DFT results

According to DFT (r2SCAN), KPt₄Ge₄ (I422) has a Pt 5d contribution to N(E_F) in states per eV per Pt atom of 0.092, a Ge 4s contribution to N(E_F) in states per eV per Ge atom of 0.010 and a Ge 4p contribution to N(E_F) in states per eV per Ge atom of 0.17. At the r2SCAN+rVV10 level, CrSnTe₃ (R3̄) shows a Cr magnetic moment of 3.06 Bohr magnetons and a Te magnetic moment of -0.15 Bohr magnetons.